Computed values

Y3Sb2Se (P-3m1) by PET-OMat-S (machine-learned potential) (remark: without LO-TO splitting) → top optical phonon 175 cm⁻¹
TiCr2 (Fd-3m), -0.5% uniaxial strain along [111] by r²SCAN (remark: without LO-TO splitting) → top optical phonon 412 cm⁻¹
PF3 (Ama2), at 0.5 GPa by HSE06+D3(BJ) (remark: without LO-TO splitting) → top optical phonon 867 cm⁻¹
CsRb3Tl2Ag2Te4 (Pm) by PET-OMat-S (machine-learned potential) (remark: without LO-TO splitting) → top optical phonon 133 cm⁻¹
ZnGa2SeSTe2 (P1) by PBEsol (remark: without LO-TO splitting) → top optical phonon 315 cm⁻¹
RbMg4P3 (P4/mmm) by r²SCAN (remark: without LO-TO splitting) → top optical phonon 368 cm⁻¹
Pt5GaP (P4/mmm), -4.5% strain applied along the [110] axis by SevenNet-l3i5 (machine-learned potential) (remark: without LO-TO splitting) → top optical phonon 337 cm⁻¹
SrCa2O3 (P-3m1), at 2 GPa by PBEsol (remark: without LO-TO splitting) → top optical phonon 502 cm⁻¹
tau-MnAl (P4/mmm) by SevenNet-l3i5 (machine-learned potential) (remark: without LO-TO splitting) → top optical phonon 318 cm⁻¹
TiNb2CN2 (I4/mmm) by PBEsol (remark: without LO-TO splitting) → top optical phonon 725 cm⁻¹
Mg2La2Ag3AuIn2 (C2), on the lattice of Mg2La2Ag3AuAl2 by r²SCAN (remark: without LO-TO splitting) → top optical phonon 255 cm⁻¹
Ca2PdCuAl4 (Amm2) by PET-MAD-S 1.6 (machine-learned potential) (remark: without LO-TO splitting) → top optical phonon 330 cm⁻¹